Compound & Symmetry & Case & Theory & Result \\
\hline
Au$_{3}$InBi & P2$_{1}$/c, no. 14 & - & r²SCAN+rVV10 & average volume per atom 22.2 Å3/atom \\
cadmium metaarsenate (CdAs$_{2}$O$_{6}$) & P$\bar{3}$1m, no. 162 & - & r²SCAN+rVV10 & hole effective mass in the heaviest direction 1.79 mₑ; splitting between the top two valence bands at the VBM 0.18 eV; minimum energy separation to the next conduction band for states near the CBM 2.86 eV; smallest energy separation to the next band among states near the valence band maximum 0.00 eV; absolute CBM offset between spin channels 0.00 eV; splitting between the spin-up and spin-down valence band maxima 0.00 eV \\
copper zinc silicon sulfide (Cu$_{2}$ZnSiS$_{4}$) & Pnma, no. 62 & S-site P & the study of a defect (r²SCAN+rVV10, against HSE06's band edges) & energy of formation of the defect with the Fermi energy at the gap centre, in the growth limit that favours it 0.44 eV; E$_{peak}$ of the acceptor emission 2.31 eV; defect capture barrier E$_{b}$ (classical) 15.96 eV \\
RbSb$_{4}$O$_{6}$I(11$\bar{2}$0) slab & P6/mmm, no. 191 & - & r²SCAN+rVV10 & VBM depth below vacuum (semi-local functional) 5.14 eV; electron affinity (semilocal DFT) 2.40 eV \\
Cu2Te & P-3m1 & - & r²SCAN & average volume per atom 17.8 Å3/atom \\
H$_{3}$C-Si-O-Si(NH)-CH$_{3}$ dimer structure & - & - & GGA-PBE & strain and steric energy 1.25 eV per dimer; ionization potential 3.98 eV \\
IrBO3 & R-3c & - & HSE & calculated VBM–CBM gap 3.56 eV \\
BaCa4Sb3 & P-31m & (0001) surface & GGA-PBE & VBM depth below vacuum 1.75 eV \\
Al Σ5(210) with two Co & - & - & VASP (PBEsol) & grain boundary energy -0.324 J/m^2; work per unit area to separate the interface into two free surfaces 2.43 J/m^2; mean solute segregation energy -1.04 eV per solute \\
sodium bismuthate (NaBiO$_{3}$) & Cmcm, no. 63 & gap: HSE06, wavelength: 589, thickness: 500 & r²SCAN with independent particles and HSE06's gap, at long wavelengths & index of refraction n(λ → ∞) at the independent-particle level 2.14; independent-particle birefringence Δn in the long-wavelength limit 0.086 \\
Sc$_{2}$Pt & P$\bar{6}$2m, no. 189 & - & r²SCAN & net magnetic moment μ 0.00 Bohr magnetons per atom \\
BMe(SC(C)(C)C)(SC(C)C), 150 °C & - & - & B3LYP-D3(BJ) & reaction energy on the oxide surface -0.59 eV \\
CsPt$_{3}$ & P6$_{3}$/mmc, no. 194 & - & GGA-PBE & density 10.28 g/cm3; E$_{coh}$ per atom 4.48 eV per atom; density of states at the Fermi energy 1.14 per eV per atom \\
BeGa2I4 & P21 & - & r²SCAN & average volume per atom 35.9 Å3/atom \\
CeBC & C2/m, no. 12 & - & r²SCAN+rVV10 & average volume per atom 14.2 Å3/atom \\
CuAl3Te5 & P1 & - & r²SCAN & net magnetic moment μ 0.00 Bohr magnetons per atom \\